Simulation summary

The band of the C-H stretch of CH bonded to two C and Hf (5 modes per cell) at the reacting site before the step O-H* + (O)2Hf(C5H5)(NMe2)* → (O)3Hf(C5H5)* + HNMe2 (earlier: HfCp(NMe2)3 binds at O-H and loses NMe2 as HNMe2, then the grafted group loses NMe2 as HNMe2 to another O-H) on a-SiO2 with 4.1 surface OH sites per nm² (simulation cell of 1.5 nm²) was studied in DFT-PBEsol (remark: one small patch, and a learned potential made the glass), where its mean length of the stretching bonds equals 1.092 Å.